DFT results

DFT-r2SCAN run on antipolar orthorhombic (Pbca) Hf0.5Zr0.5O2 with Gd on 6.25% of the cation sites and compensating vacancies on 1.56% of the O sites, clamped to the polar phase's (111) plane at 0% biaxial strain, in its own lowest orientation, one quasi-random Hf15Zr15Gd2O63 cell (remark: not checked against measurements) finished: shortest axis of the pseudocubic unit cell = 5.051 Å, intermediate pseudocubic lattice parameter = 5.112 Å, long-axis lattice parameter of the pseudocubic cell = 5.269 Å
DFT (LDA) run on m-Hf₀.₅Zr₀.₅O₂ (space group P21/c) with substitutional La at 6.25% and Al at 6.25% of cation sites plus charge-compensating vacancies at 3.12% of O sites, zero external stress, random alloy modelled by one Hf₁₄Zr₁₄La₂Al₂O₆₂ SQS (remark: not checked against measurements) finished: shortest axis of the pseudocubic unit cell = 5.073 Å, intermediate pseudocubic lattice parameter = 5.152 Å, long-axis lattice parameter of the pseudocubic cell = 5.231 Å
r²SCAN+rVV10 run on tetragonal (P42/nmc) ZrO2, clamped to the polar phase's (111) plane at -1% biaxial strain, in its own lowest orientation (remark: not checked against measurements) finished: shortest axis of the pseudocubic unit cell = 5.068 Å, intermediate pseudocubic lattice parameter = 5.070 Å, long-axis lattice parameter of the pseudocubic cell = 5.203 Å
DFT-HSE06 run on monoclinic HfO₂ (P21/c) alloyed with La and Nb at 12.5% and 12.5% of the metal sites, respectively, zero external stress, random alloy modelled by one Hf₂₄La₄Nb₄O₆₄ SQS (remark: not checked against measurements) finished: shortest axis of the pseudocubic unit cell = 5.192 Å, intermediate pseudocubic lattice parameter = 5.217 Å, long-axis lattice parameter of the pseudocubic cell = 5.401 Å
DFT (LDA) run on P21/c monoclinic phase of ZrO₂ with Ga dopants at 6.25% of cation sites and charge-neutralizing O vacancies at 1.56% of sites, on a (001) polar-phase template at -2% epitaxial strain, in its own energetically favored orientation, one Zr₃₀Ga₂O₆₃ quasirandom configuration (remark: not checked against measurements) finished: shortest axis of the pseudocubic unit cell = 4.907 Å, intermediate pseudocubic lattice parameter = 5.093 Å, long-axis lattice parameter of the pseudocubic cell = 5.323 Å
DFT (LDA) run on t-phase Hf₀.₅Zr₀.₅O₂ (space group P42/nmc) with 6.25 cation% Y and 6.25 cation% Ta, on a (001) polar-phase template at -2% epitaxial strain, in its own energetically favored orientation, one Hf₁₄Zr₁₄Y₂Ta₂O₆₄ quasirandom configuration (remark: not checked against measurements) finished: shortest axis of the pseudocubic unit cell = 4.907 Å, intermediate pseudocubic lattice parameter = 5.098 Å, long-axis lattice parameter of the pseudocubic cell = 5.115 Å
r²SCAN+rVV10 run on t-ZrO₂ (space group P42/nmc) with 6.25% Sn on cation sites and 1.56% uncompensated V_O per O site, zero external stress, random alloy modelled by one Zr₃₀Sn₂O₆₃ SQS (remark: not checked against measurements) finished: shortest axis of the pseudocubic unit cell = 5.084 Å, intermediate pseudocubic lattice parameter = 5.085 Å, long-axis lattice parameter of the pseudocubic cell = 5.219 Å
DFT-r2SCAN run on Ti:Hf₀.₅Zr₀.₅O₂ in the antipolar Pbca phase, 6.25 cation% Ti, on a (001) polar-phase template at +2% epitaxial strain, in its own energetically favored orientation, one Hf₁₅Zr₁₅Ti₂O₆₄ quasirandom configuration (remark: not checked against measurements) finished: shortest axis of the pseudocubic unit cell = 4.926 Å, intermediate pseudocubic lattice parameter = 5.131 Å, long-axis lattice parameter of the pseudocubic cell = 5.370 Å
DFT-PBEsol run on Pca2₁ ZrO₂ with 6.25% Ge on the cation sites, on a (111) polar-phase template at +1% epitaxial strain, in its own energetically favored orientation, one Zr₃₀Ge₂O₆₄ quasirandom configuration (remark: not checked against measurements) finished: shortest axis of the pseudocubic unit cell = 5.041 Å, intermediate pseudocubic lattice parameter = 5.064 Å, long-axis lattice parameter of the pseudocubic cell = 5.311 Å
DFT-PBEsol run on Sn:ZrO₂, monoclinic P21/c, with Sn on 6.25% of cation sites and uncompensated V_O on 3.12% of O sites, zero external stress, random alloy modelled by one Zr₃₀Sn₂O₆₂ SQS (remark: not checked against measurements) finished: shortest axis of the pseudocubic unit cell = 5.099 Å, intermediate pseudocubic lattice parameter = 5.226 Å, long-axis lattice parameter of the pseudocubic cell = 5.291 Å
DFT (LDA) run on P21/c monoclinic phase of Hf₀.₅Zr₀.₅O₂ with Be dopants at 6.25% of cation sites and charge-neutralizing O vacancies at 3.12% of sites, zero external stress, random alloy modelled by one Hf₁₅Zr₁₅Be₂O₆₂ SQS (remark: not checked against measurements) finished: shortest axis of the pseudocubic unit cell = 5.082 Å, intermediate pseudocubic lattice parameter = 5.120 Å, long-axis lattice parameter of the pseudocubic cell = 5.256 Å
DFT-PBEsol run on polar Pca2₁ HfO₂ containing Ca on 3.12% of cation sites together with compensating O-site vacancies on 1.56% of O sites, on a (111) polar-phase template at 0% epitaxial strain, in its own energetically favored orientation, one Hf₃₁CaO₆₃ quasirandom configuration (remark: not checked against measurements) finished: shortest axis of the pseudocubic unit cell = 5.024 Å, intermediate pseudocubic lattice parameter = 5.061 Å, long-axis lattice parameter of the pseudocubic cell = 5.232 Å
DFT (LDA) run on tetragonal (P42/nmc) HfO2 with Nd on 6.25% of the cation sites and compensating vacancies on 1.56% of the O sites, stress-free, one quasi-random Hf30Nd2O63 cell (remark: not checked against measurements; the tetragonal cell is distorted, and is tetragonal only on average) finished: shortest axis of the pseudocubic unit cell = 5.055 Å, intermediate pseudocubic lattice parameter = 5.058 Å, long-axis lattice parameter of the pseudocubic cell = 5.091 Å
DFT (LDA) run on cation-anion co-doped m-HfO₂ (P21/c), Y on 6.25% of cation sites, F on 3.12% of anion sites, zero external stress, random alloy modelled by one Hf₃₀Y₂O₆₂F₂ SQS (remark: not checked against measurements) finished: shortest axis of the pseudocubic unit cell = 5.076 Å, intermediate pseudocubic lattice parameter = 5.150 Å, long-axis lattice parameter of the pseudocubic cell = 5.240 Å
r²SCAN+rVV10 run on monoclinic (P21/c) Hf0.5Zr0.5O2 with Al on 6.25% of the cation sites, Ga on 6.25% of the cation sites and compensating vacancies on 3.12% of the O sites, stress-free, one quasi-random Hf14Zr14Al2Ga2O62 cell (remark: not checked against measurements) finished: shortest axis of the pseudocubic unit cell = 5.087 Å, intermediate pseudocubic lattice parameter = 5.141 Å, long-axis lattice parameter of the pseudocubic cell = 5.280 Å
r²SCAN+rVV10 run on monoclinic (P21/c) HfO2 with Lu on 12.5% of the cation sites and compensating vacancies on 3.12% of the O sites, stress-free, one quasi-random Hf28Lu4O62 cell (remark: not checked against measurements) finished: shortest axis of the pseudocubic unit cell = 5.145 Å, intermediate pseudocubic lattice parameter = 5.181 Å, long-axis lattice parameter of the pseudocubic cell = 5.302 Å
DFT-r2SCAN run on Al:ZrO₂, tetragonal P42/nmc, 6.25% cation-site substitution with 1.56% compensating and 1.56% additional uncompensated O-site vacancies, zero external stress, random alloy modelled by one Zr₃₀Al₂O₆₂ SQS (remark: not checked against measurements) finished: shortest axis of the pseudocubic unit cell = 5.067 Å, intermediate pseudocubic lattice parameter = 5.071 Å, long-axis lattice parameter of the pseudocubic cell = 5.207 Å
DFT-r2SCAN run on tetragonal (P42/nmc) Hf₀.₅Zr₀.₅O₂ doped with 3.12 at.% C (cation basis), zero external stress, random alloy modelled by one Zr₁₆Hf₁₅CO₆₄ SQS (remark: not checked against measurements; the tetragonal cell is distorted, and is tetragonal only on average) finished: shortest axis of the pseudocubic unit cell = 5.088 Å, intermediate pseudocubic lattice parameter = 5.096 Å, long-axis lattice parameter of the pseudocubic cell = 5.228 Å
DFT (LDA) run on P42/nmc tetragonal ZrO₂, Y on 12.5% of cation sites, compensating O vacancies on 3.12% of O sites, on a (001) polar-phase template at +2% epitaxial strain, in its own energetically favored orientation, one Zr₂₈Y₄O₆₂ quasirandom configuration (remark: not checked against measurements; the tetragonal cell is distorted, and is tetragonal only on average) finished: shortest axis of the pseudocubic unit cell = 5.019 Å, intermediate pseudocubic lattice parameter = 5.157 Å, long-axis lattice parameter of the pseudocubic cell = 5.324 Å
DFT (LDA) run on monoclinic (P21/c) HfO2 with Mg on 3.12% of the cation sites and compensating vacancies on 1.56% of the O sites, clamped to the polar phase's (001) plane at -3% biaxial strain, in its own lowest orientation, one quasi-random Hf31MgO63 cell (remark: not checked against measurements) finished: shortest axis of the pseudocubic unit cell = 4.826 Å, intermediate pseudocubic lattice parameter = 5.019 Å, long-axis lattice parameter of the pseudocubic cell = 5.337 Å
DFT (LDA) run on t-phase Hf₀.₅Zr₀.₅O₂ (space group P42/nmc) with 6.25 cation% La and 6.25 cation% Ta, on a (001) polar-phase template at 0% epitaxial strain, in its own energetically favored orientation, one Hf₁₄Zr₁₄La₂Ta₂O₆₄ quasirandom configuration (remark: not checked against measurements) finished: shortest axis of the pseudocubic unit cell = 5.035 Å, intermediate pseudocubic lattice parameter = 5.052 Å, long-axis lattice parameter of the pseudocubic cell = 5.216 Å
r²SCAN+rVV10 run on t-HfO₂ (space group P42/nmc) with 6.25% Sn on cation sites and 3.12% uncompensated V_O per O site, zero external stress, random alloy modelled by one Hf₃₀Sn₂O₆₂ SQS (remark: not checked against measurements) finished: shortest axis of the pseudocubic unit cell = 5.057 Å, intermediate pseudocubic lattice parameter = 5.062 Å, long-axis lattice parameter of the pseudocubic cell = 5.191 Å
r²SCAN+rVV10 run on tetragonal (P42/nmc) ZrO₂ doped with 25 at.% Sn (cation basis), zero external stress, random alloy modelled by one Zr₂₄Sn₈O₆₄ SQS (remark: not checked against measurements; the tetragonal cell is distorted, and is tetragonal only on average) finished: shortest axis of the pseudocubic unit cell = 5.074 Å, intermediate pseudocubic lattice parameter = 5.097 Å, long-axis lattice parameter of the pseudocubic cell = 5.289 Å
DFT (LDA) run on P21/c monoclinic phase of ZrO₂ with Sc dopants at 6.25% of cation sites and charge-neutralizing O vacancies at 1.56% of sites, zero external stress, random alloy modelled by one Zr₃₀Sc₂O₆₃ SQS (remark: not checked against measurements) finished: shortest axis of the pseudocubic unit cell = 5.093 Å, intermediate pseudocubic lattice parameter = 5.166 Å, long-axis lattice parameter of the pseudocubic cell = 5.245 Å